According to DFT-PBEsol, Cd3SnAs2Te2 (space group Pmc21, No. 26) has a cell volume per atom of 30.9 Å³ per atom. According to DFT (r2SCAN), PtGaAl (space group P4/mbm, No. 127) has a cell volume per atom of 16.9 Å³ per atom. At the DFT (r2SCAN) level, Co3TeSe2 (space group Pmmn, No. 59) shows a maximum atomic magnetic moment μ_max of 2.05 Bohr magnetons, a net magnetization of 0.00 T, a Fermi-level spin polarization magnitude of 0.0 % and an energy of the lowest non-ferromagnetic order relative to the ferromagnetic state of -52 meV per magnetic atom. At the DFT-PBE level, Cs2MoO2Cl4 (space group Imm2) shows a calculated density of 3.19 g/cm3, a decomposition energy ΔEd (compound minus competing phases) of -24 meV atom⁻¹ and a cohesion energy of 3.94 eV atom⁻¹. According to DFT (r2SCAN), LiRhTiO4 (space group Pmc21, No. 26) (nonmagnetic calculation) has a calculated Eg^dir of 1.01 eV. At the DFT-PBE level, Cs4PbMnTe4 (space group I222) shows a magnetic moment per atom of 0.00 μB per atom. At the r²SCAN+rVV10 level, IrSeI (space group Pnma, No. 62) shows a formation energy of -0.19 eV atom⁻¹. According to DFT (r2SCAN), Mn2Ni2GeAs (space group P-6m2, No. 187) has a cell volume per atom of 13.2 Å³ per atom. At the DFT (r2SCAN) level, LiGeTaO5 (space group Cc, No. 9) shows a magnetic moment per atom of 0.00 μB per atom. At the hybrid DFT (HSE06) level, MoTe (space group P63/m, No. 176) shows a calculated energy band gap of 0.00 eV. At the r²SCAN+U level, BaYFe2O5 (space group Pmma, No. 51) shows a calculated energy band gap of 1.34 eV. At the DFT (r2SCAN) level, Cs2RhN2 (space group P-3m1) shows a calculated energy band gap of 0.00 eV.